First-principles data

compound & symmetry & system & method & N(E) within ~0.4 eV of E$_{F}$ [states/eV per atom] \\
\hline
C1 Sc2 & P$\bar{3}$m1, No. 164 & point defect Lu$_{\mathrm{Sc}}$, 1 in 18 & SG4 & 0.811 \\